When Pu3Sb4 (I-43d) is calculated with r2SCAN+rVV10, the density is 10.36 g/cm³, the energy above competing phases is 46 meV/atom, the cohesive energy is 4.00 eV/atom and the states at Fermi level is 0.59 per eV per atom. When TiSeBr (P21/m) is calculated with r2SCAN+rVV10, the density is 4.85 g/cm³, the energy above competing phases is 27 meV/atom, the cohesive energy is 4.42 eV/atom and the states at Fermi level is 0.25 per eV per atom.